{"compound": "Ta₃HfC₄", "space_group": "Pm3̄m", "system": "+2% (111) biaxial strain", "method": "SevenNet-0 (machine-learned potential)", "remark": "without LO-TO splitting", "highest phonon wavenumber at q = 0 (without LO–TO splitting) [1/cm]": 566}
{"compound": "gallium telluride (GaTe)", "system": "freestanding sheet, ε_biax = +2.4% in plane", "method": "MACE-MPA-0 (machine-learned potential)", "remark": "without LO-TO splitting", "highest phonon wavenumber at q = 0 (without LO–TO splitting) [1/cm]": 234}
{"compound": "AlTi₂Y₃O₉", "space_group": "P3̄m1", "method": "MACE-MPA-0 (machine-learned potential)", "remark": "without LO-TO splitting", "highest phonon wavenumber at q = 0 (without LO–TO splitting) [1/cm]": 802}
{"compound": "Ni₆FeCu", "space_group": "Cmmm", "method": "SevenNet-0 (machine-learned potential)", "remark": "without LO-TO splitting", "highest phonon wavenumber at q = 0 (without LO–TO splitting) [1/cm]": 274}
{"compound": "Li2FeCuO4", "space_group": "I-4m2", "method": "PET-OMat-S (machine-learned potential)", "remark": "without LO-TO splitting", "highest phonon wavenumber at q = 0 (without LO–TO splitting) [1/cm]": 541}
{"compound": "hexagonal GST-147", "system": "-1.2% (0001) biaxial strain", "method": "rVV10", "remark": "without LO-TO splitting", "highest phonon wavenumber at q = 0 (without LO–TO splitting) [1/cm]": 163}
{"compound": "HgCs₂S₂O₆", "space_group": "R3̄m", "method": "GGA-PBEsol", "remark": "without LO-TO splitting", "highest phonon wavenumber at q = 0 (without LO–TO splitting) [1/cm]": 922}
{"compound": "Al₄Ga₂PAs₅", "space_group": "P3m1", "method": "MACE-MPA-0 (machine-learned potential)", "remark": "without LO-TO splitting", "highest phonon wavenumber at q = 0 (without LO–TO splitting) [1/cm]": 389}